DFT results

crystal, case, method, remark, result
(101) face of alpha-cristobalite (SiO₂) bearing 4.9 silicon-bonded CH₃ groups per square nanometer, surface Si atom (bonded to 3 O and C; 1.7 Å below the surface's top heavy atom; one of 4 alike), HSE06 ΔSCF on r2SCAN+rVV10 geometries, "its lab check passed, but had no case like this", "EB(Si 2p3/2) (E_vac = 0, calibrated to one experimental line) 107.06 eV; ΔBE(Si 2p3/2) vs. the substrate peak -0.40 eV"
"H/Si(100)-(2×1) (1 ML, one H per dimer atom)", "surface Si atom (bonded to 3 Si, and to Co of the adsorbate; 0.2 Å below the adsorbate-free surface's top heavy atom; one of 2 alike) beside the adsorbed product of the step Si-H* + CoCp2 → Si-Co(C5H5)* + CpH, coverage = 0.85/nm2", HSE06 ΔSCF on r2SCAN+rVV10 geometries, "its lab check passed, but had no case like this; the product may have lower forms", "Si 2p3/2 core-level binding energy (CLBE, from the surface's pre-adsorption vacuum level, aligned to one measured peak) 103.68 eV; ΔBE(Si 2p3/2) vs. the substrate peak -0.23 eV"